Computed values

- CuPtCo2O4 (copper platinum cobalt oxide) [P2/c, #13]: r2SCAN volume 10.1 Å³ per atom